Compound, System, Functional, Remark, Result
non-polar orthorhombic (Pbcn) HfO2 with Gd on 3.12% of the cation sites and F on 1.56% of the anion sites, "stress-free, one quasi-random Hf31GdO63F cell", HSE06 on r2SCAN+rVV10 geometries, not checked against measurements; 4f levels left out, calculated electronic band gap (counting any defect levels) 6.57 eV
wurtzite GaN with Zn on 4.17% of the cation sites and Ta on 2.08% of the cation sites, "stress-free, one quasi-random Ga45Zn2TaN48 cell", DFT-HSE06, this method missed its lab check, calculated electronic band gap (counting any defect levels) 3.01 eV
wurtzite AlN with Mg on 4.17% of the cation sites and Ti on 4.17% of the cation sites, "stress-free, one quasi-random Al44Mg2Ti2N48 cell", DFT-HSE06, this method missed its lab check, calculated electronic band gap (counting any defect levels) 4.45 eV
wurtzite AlN co-doped with Ca (4.17% of cation sites) and V (2.08% of cation sites), "zero external stress, random alloy modelled by one Al45Ca2VN48 SQS", HSE06 on r2SCAN+rVV10 geometries, this method missed its lab check, calculated electronic band gap (counting any defect levels) 2.52 eV
"vacancy-compensated Gd-doped Pca2₁ ZrO2, Gd on 6.25% of cation sites and vacancies on 1.56% of O sites", "(111) growth plane, -1% biaxial strain, disorder represented by a single quasi-random Zr30Gd2O63 supercell", DFT (LDA), not checked against measurements; 4f levels left out, calculated electronic band gap (counting any defect levels) 3.71 eV
rock-salt MgO with 4 Be for Mg in 16 formula units, "one quasi-random cell, (111) film at +2% biaxial strain, space group P1", DFT-PBEsol, not checked against measurements; for one orientation of the dopants, calculated electronic band gap 4.22 eV
wurtzite AlN with Gd on 8.33% of the cation sites, "stress-free, one quasi-random Al44Gd4N48 cell, lowest unconstrained path found for polarization reversal in 48 formula units", HSE06 on r2SCAN+rVV10 geometries, 4f levels left out, calculated electronic band gap (at the transition state) 4.50 eV
monoclinic (P21/c) ZrO2 with Si on 6.25% of the cation sites, "stress-free, one quasi-random Zr30Si2O64 cell", HSE06 on r2SCAN+rVV10 geometries, not checked against measurements, calculated electronic band gap (counting any defect levels) 5.39 eV
"gadolinium-doped ZrO2, monoclinic P21/c polymorph, 12.5% cation-site substitution, 3.12% of O sites vacant as compensation", "zero external stress, random alloy modelled by one Zr28Gd4O62 SQS", DFT-HSE06, not checked against measurements; 4f levels left out, calculated electronic band gap (counting any defect levels) 5.17 eV
"vacancy-compensated Mg-doped Pca2₁ ZrO2, Mg on 3.12% of cation sites and vacancies on 1.56% of O sites", "(001)-oriented film at 0% biaxial strain, single Zr31MgO63 special quasirandom structure, lowest unconstrained polarization-switching path found for 32 formula units", HSE06 on r2SCAN+rVV10 geometries, -, calculated electronic band gap (at the transition state) 5.38 eV
m-HfO2 (space group P21/c) with uncompensated oxygen vacancies at 4.69% of oxygen sites, Hf32O61 cell at its equilibrium lattice parameters, DFT-PBEsol, not checked against measurements, calculated electronic band gap (counting any defect levels) 0.88 eV
antipolar o-Hf0.5Zr0.5O2 (Pbca) with 6.25% Gd cation substitution compensated by 1.56% vacancies on the O sublattice, "lattice-matched to the polar phase's (001) plane under -1% biaxial strain, own minimum-energy orientation, cation disorder from a single Hf15Zr15Gd2O63 SQS", DFT (LDA), not checked against measurements; 4f levels left out, calculated electronic band gap (counting any defect levels) 3.46 eV